First-principles data

| formula | system | functional | remark | ¹⁷O quadrupolar coupling constant C_Q [MHz] | asymmetry η<sub>Q</sub> of the quadrupole coupling tensor |
|---|---|---|---|---|---|
| amorphous InGaZnO4 of low density (5.53 g/cm³) | O atom (bonded to 1 In and 3 Zn; 3.52 Å from the defect) at an O vacancy holding one H (charge +1; as H on metal; the missing O was bonded to 1 Ga and 2 Zn; nearest metals Zn at 2.1 Å, Ga at 2.2 Å, Zn at 2.5 Å, Zn at 3.3 Å and Ga at 3.8 Å) | DFT (r2SCAN) | such values missed their lab check; a learned potential made the glass; includes a lasting rearrangement of the glass | 1.67 | 0.62 |